Ag₂HgSiSe₄ [I4̄2m]
functional: hybrid DFT (HSE06)
calculated minimum direct band gap: 0.96 eV
calculated SOC-corrected band gap: 0.88 eV

Ti₄SiN₃ [P6₃/mmc], (101̄0) surface plane
functional: DFT (r2SCAN)
remark: on (10−10), next to Si and Ti
energy of dissociatively adsorbed H₂ with adjacent fragments, using the r²SCAN functional: 0.02 eV

BeCdSn2P4 [I-4]
functional: hybrid DFT (HSE06)
calculated energy gap: 1.61 eV

HfFe₄Ge₂ [P4₂/mnm]
functional: DFT (r2SCAN)
crystallographic density Dx: 9.30 g/cm^3
decomposition energy (negative if stable): 97 meV/atom
E_coh per atom: 4.87 eV per atom
density of states at the Fermi level: 0.62 per eV per atom

NbSi [Cmcm], Ta as a dilute alloying solute
functional: DFT (r2SCAN)
E_sol(Ta): -0.68 eV
enthalpy of solution of Ta at saturation: 0.30 eV
relaxation volume of the Ta solute: -0.3 Å³

SrAu4Cd2 [I4/mmm], (111) surface
functional: DFT (r2SCAN)
surface energy per unit area: 0.81 J m-2

V₆IrAs [Pm3̄]
functional: DFT (r2SCAN)
net magnetic moment μ: 0.00 μB per atom

Sc₆Pt₅ [I4/mmm], (001) surface plane
functional: r²SCAN+rVV10
WF: 3.80 eV

AuBe₈Ge₇As₁₆ [I4̄], (100) surface plane
functional: DFT (r2SCAN)
surface energy per unit area: 0.88 J m-2

CdZn₄O₅ [I4̄m2]
functional: DFT (r2SCAN)
net magnetic moment μ: 0.00 μB per atom

germanium ditelluride [I4̄2d], start: r²SCAN
functional: G0W0 from r²SCAN
minimum over k of Ec(k) − Ev(k) in r2SCAN-based G0W0: 1.72 eV
difference between the direct and fundamental band gaps (G0W0 from r2SCAN): 0.76 eV

orthorhombic perovskite zinc metagermanate, (120) surface plane
functional: DFT (r2SCAN)
surface energy per unit area: 1.05 J m-2

Nb2Cr2C3 [R-3m], (10-14) surface
functional: r²SCAN+rVV10
WF: 3.83 eV

Cu2ZnGeSe2S2 [C2], elements: metals
functional: DFT (r2SCAN)
lowest energy change on exchanging the positions of two dissimilar atoms: 0.21 eV

SrMg₁₅Se₈S₈ [Fmm2]
functional: r²SCANh
E_f: -1.60 eV per atom

Ni2MnGa [Fm-3m], elements: metals
functional: r²SCAN+rVV10
lowest energy change on exchanging the positions of two dissimilar atoms: 0.67 eV

ilmenite-type MgGeO3 [R-3], neutral O vacancy, O-rich
functional: hybrid DFT (HSE06)
formation energy: 5.25 eV

Sc₃Bi₂P [P3̄m1], (101̄2) surface plane
functional: DFT (r2SCAN)
surface energy per unit area: 0.55 J m-2

In₅As₃Se₃ [Cm]
functional: DFT (r2SCAN)
crystallographic density Dx: 5.34 g/cm^3
decomposition energy (negative if stable): 4 meV/atom
E_coh per atom: 3.09 eV per atom

TmCuMo₂O₈ [P2/c], (010) surface plane
functional: HSE06, as a correction to r²SCAN
remark: about 1.3 eV more on a face of like energy; 4f levels left out
E_vac − EC (HSE06): 4.27 eV
ionisation energy (IE) of the most stable crystal face calculated with HSE06: 6.21 eV

Pd5Ge [C2/m]
functional: DFT (r2SCAN)
crystallographic density Dx: 11.18 g/cm^3
decomposition energy (negative if stable): -14 meV/atom
E_coh per atom: 4.37 eV per atom
density of states at the Fermi level: 0.48 per eV per atom

SmRh₃C [Pm3̄m]
functional: DFT (r2SCAN)
remark: 4f moments left out
net magnetic moment μ: 0.00 μB per atom

Ni₂₅Si₉C [P3], spin-restricted
functional: DFT (r2SCAN)
calculated energy gap: 0.00 eV

MgHfBi [I4/mmm]
functional: DFT (r2SCAN)
cell volume per atom: 24.2 A^3/atom

rock salt calcia [Fm3̄m]
functional: r²SCAN+rVV10
surface energy of the most stable (111) termination: 2.316 J m-2

OsBe₄Cd₃Sn₈P₁₆ [I4̄]
functional: DFT (r2SCAN)
net magnetic moment μ: 0.00 μB per atom

Sr3Ta2O7 [I4/mmm]
functional: hybrid DFT (HSE06)
net magnetic moment μ: 0.00 μB per atom

Nb₃W [Fm3̄m], (331) surface plane
functional: DFT (r2SCAN)
surface energy per unit area: 2.68 J m-2

Ca₂Pd₃Ge [R3̄m]
functional: r²SCAN+rVV10
G: 39 GPa
E-modulus: 103 GPa

Zn₅In₂Te₈ [I4̄m2]
functional: r²SCAN+rVV10
G: 21 GPa
E-modulus: 54 GPa

SrZrSi₂O₇ [P2₁/c]
functional: hybrid DFT (HSE06)
calculated minimum direct band gap: 6.77 eV

Zr₃C₂ [Fddd]
functional: DFT (r2SCAN)
bulk modulus: 162 GPa